compound; symmetry; system; theory; remark; result
cyclopentadienyl adsorbates on rhodium (100); -; cell cross-section 1.82 nm^2; rev-vdW-DF2; -; "work function at a coverage of 0.6 per nm² 4.90 eV; average Bader charge per adsorbate at a coverage of 0.6 nm⁻² -0.15 e; work function at a coverage of 1.1 per nm² 4.50 eV; average Bader charge per adsorbate at a coverage of 1.1 nm⁻² -0.18 e; work function at a coverage of 1.7 per nm² 4.21 eV; average Bader charge per adsorbate at a coverage of 1.7 nm⁻² -0.22 e"
Al3Zr; I4/mmm; unsupported 1.27-nm-thick nanosheet with (110) faces, made, D0_23 structure, 9-layer slab, both surfaces Al-terminated; PBEsol on rescaled r2SCAN geometries; this method missed its lab check on elements' work functions; work function 4.14 eV
Ru(10-10) slab, initially bare, with Br surface coverage of 4.4 atoms per square nanometre; -; 0.92 nm^2 surface supercell; RPBE//r2SCAN+rVV10; "r2SCAN+rVV10 missed its lab check on level shifts; r2SCAN+rVV10's magnetism here may be an artefact"; "work function 4.94 eV; Δφ vs. the unmodified surface 0.38 eV"
CuAl2; I4/mcm; unsupported 3.11-nm-thick nanosheet with (110) faces, made, atomic layers: 29, termination: Al on both faces, as-cut spacing to next Al layer: 1.35 Å, adsorbate: ordered N on top face, coverage: 4.9 atoms/nm²; RPBE on rescaled r2SCAN geometries; this method missed its lab check on elements' work functions; (Φ_top + Φ_bottom)/2 4.38 eV
Ni2Al3; P-3m1; free-standing 0.66 nm diameter [2-1-10] nanowire, 10 atoms per repeat, as Al6Ni4; RPBE on rescaled r2SCAN geometries; this method missed its lab check on elements' work functions; work function 4.17 eV
C54-TiSi2(001), restructured from the clean surface, after adsorbing 23.0 O per nm²; -; 1.57 nm^2 surface supercell; r2SCAN+rVV10; a rebuilt layer, which a real surface needn't reach; "work function 4.61 eV; Δφ vs. the unmodified surface 0.11 eV"
Cu; Fm-3m; unsupported 1.14-nm-thick nanosheet with (110) faces, made, thickness: 9 atomic layers, adsorbate: H (ordered, top side only), coverage: 5.5 atoms/nm²; PBEsol on rescaled r2SCAN geometries; this method missed its lab check on elements' work functions; (Φ_top + Φ_bottom)/2 4.78 eV
CoSi; P2_13; unsupported 0.66-nm-thick nanosheet with (100) faces, made, thickness 12 atomic layers, each face terminated by Co and Si and cut 0.87 Å above the subsurface Co/Si layer, ordered Cl adatoms on the top face only, areal density 5.2 nm⁻²; PBEsol on rescaled r2SCAN geometries; this method missed its lab check on elements' work functions; (Φ_top + Φ_bottom)/2 4.94 eV
initially bare NiSi(010), in the setting Pnma, whose b is the shortest axis, after adsorbing 28.3 F per nm²; -; 1.13 nm² cell; r2SCAN+rVV10; "a rebuilt layer, which a real surface needn't reach; the starting surface has a lower form"; "work function 6.36 eV; Δφ vs. the unmodified surface 1.58 eV"
W(110) slab, initially bare, with Br surface coverage of 1.2 atoms per square nanometre; -; 0.85 nm^2 surface supercell; RPBE//r2SCAN+rVV10; r2SCAN+rVV10 missed its lab check on level shifts; "work function 4.40 eV; Δφ vs. the unmodified surface -0.25 eV"
NiAl; Pm-3m; free-standing 2.33 nm diameter [100] nanowire, 104 atoms per repeat, as Al52Ni52; PBEsol on rescaled r2SCAN geometries; this method missed its lab check on elements' work functions; work function 4.46 eV
1,5-cyclooctadiene (cod) adlayer on Ir(100); -; 1.86 nm² cell, cod: 1,5-cyclooctadiene; rev-vdW-DF2; "at best metastable in rev-vdW-DF2; a forced packing, past saturation"; "work function at a coverage of 4.8 per nm² 3.79 eV; average Bader charge per adsorbate at a coverage of 4.8 nm⁻² -0.16 e"